We ran r2SCAN on a (100) slab of W3Bi17O34 (P1) and found that its surface formation energy is 0.40 J m⁻².